formula	symmetry	case	method	result
OsAu<sub>5</sub>	#65	-	r²SCAN+rVV10	average DOS within approximately ±0.2 eV of the Fermi level 0.679 states/eV per atom
Ta<sub>3</sub>W<sub>2</sub>Ru	#123	-	HSE06	average DOS within approximately ±0.2 eV of the Fermi level 0.355 states/eV per atom
Pt<sub>2</sub>CdB	#164	-	HSE12s	average DOS within approximately ±0.2 eV of the Fermi level 0.217 states/eV per atom; Fermi-surface average of v<sub>F</sub> 7.237 10⁵ m/s
Hf4MoPd	P4/mmm	on the lattice of Ti4MoPd	r²SCAN+SOC	average DOS within approximately ±0.2 eV of the Fermi level 0.880 states/eV per atom
HfZrMoGa	#99	-	SCAN	average DOS within approximately ±0.2 eV of the Fermi level 0.579 states/eV per atom; Fermi-surface average of v<sub>F</sub> 4.212 10⁵ m/s
TaRu<sub>2</sub>Al<sub>3</sub>	#99	-	r2SCAN	average DOS within approximately ±0.2 eV of the Fermi level 0.330 states/eV per atom; direction-averaged Drude plasma frequency 2.896 eV; ab-plane unscreened plasma frequency 3.265 eV; c-axis Drude plasma frequency 1.960 eV; product of resistivity and electron mean free path, averaged over directions 22.79 10⁻¹⁶ Ω m²; (ρλ)_ab 18.18 10⁻¹⁶ Ω m²
BaSrPt	I4mm	-	r2SCAN	average DOS within approximately ±0.2 eV of the Fermi level 0.580 states/eV per atom; c-axis Drude plasma frequency 2.480 eV; ρλ along the c-axis 40.34 10⁻¹⁶ Ω m²
Mg<sub>2</sub>Al	#194	-	HSE06	average DOS within approximately ±0.2 eV of the Fermi level 0.405 states/eV per atom
Hg<sub>2</sub>SSe	#141	at 2 GPa	v2-sregTM	average DOS within approximately ±0.2 eV of the Fermi level 0.452 states/eV per atom
NbO	#221	-1% uniaxial strain along [111]	PBEsol	average DOS within approximately ±0.2 eV of the Fermi level 0.375 states/eV per atom; direction-averaged Drude plasma frequency 5.593 eV; ab-plane unscreened plasma frequency 5.591 eV; c-axis Drude plasma frequency 5.596 eV; product of resistivity and electron mean free path, averaged over directions 10.04 10⁻¹⁶ Ω m²; (ρλ)_ab 10.00 10⁻¹⁶ Ω m²
Ga<sub>3</sub>Al<sub>2</sub>N<sub>3</sub>P<sub>2</sub>	#160	on the lattice of Ga3Al2N3As2	LDA	average DOS within approximately ±0.2 eV of the Fermi level 0.081 states/eV per atom
TiAl<sub>2</sub>Si	#63	on the lattice of ZrAl2Si	AM05	average DOS within approximately ±0.2 eV of the Fermi level 0.339 states/eV per atom
V6RhNi	Pm-3	-	vdW-DF-cx	average DOS within approximately ±0.2 eV of the Fermi level 1.029 states/eV per atom
MgNbCuNi	F-43m	-	LDA	average DOS within approximately ±0.2 eV of the Fermi level 0.427 states/eV per atom; Fermi-surface average of v<sub>F</sub> 2.818 10⁵ m/s
cubic perovskite BaFeO<sub>3</sub>	-	at 6 GPa	WC	average DOS within approximately ±0.2 eV of the Fermi level 0.216 states/eV per atom; degree of spin polarisation around E<sub>F</sub> -21.09 %; maximum local spin moment 2.857 Bohr magnetons
VNi<sub>2</sub>Si<sub>2</sub>	#139	-	HSE06	average DOS within approximately ±0.2 eV of the Fermi level 0.248 states/eV per atom; degree of spin polarisation around E<sub>F</sub> -33.82 %; elastic constant C<sub>11</sub> 133.2 GPa; elastic constant C<sub>12</sub> 212.6 GPa; elastic constant C<sub>13</sub> 139.7 GPa; elastic constant C<sub>33</sub> 343.9 GPa